DFT results

Crystal, Case, Functional, Remark, Result
one H atom on free-standing monolayer h-BN with a single N vacancy, "the relaxed defect's two sides differ, and one is called the upper, at the transition state for passing through", r2SCAN+rVV10, -, calculated E_LUMO − E_HOMO at Γ (71 sheet atoms per periodic cell) 2.74 eV
one F atom on free-standing monolayer h-BN with a 21.8° tilt grain boundary of pentagons and heptagons containing B–B bonds, "from-below landing site, relaxed defect with distinguishable upper and lower sides", HSE06-D3(BJ) on r2SCAN+rVV10 geometries, the gap may be that of the cell's other boundary, calculated E_LUMO − E_HOMO at Γ (96 sheet atoms per periodic cell) 2.69 eV